First-principles data

MACE-MPA-0 (machine-learned potential) run on orthorhombic NbRuCoAg (space group Pmmm) (remark: doubtful: it relaxed to a cell whose proportions differ from the given one's by over 8%) finished: lowest optical-branch frequency at the BZ center (negative for an imaginary mode) = 101.3 1/cm
PET-OMAD-S (machine-learned potential) run on GeSi2 (space group I-4m2), -1% uniaxial strain along [001] finished: lowest optical-branch frequency at the BZ center (negative for an imaginary mode) = 93.98 1/cm